With r2SCAN, we obtain for Th₄PdAg in I422 a calculated band gap of 0.0 eV.

With r²SCAN+rVV10, we obtain for HfTiC₂ in R3̄m a calculated band gap of 0.0 eV.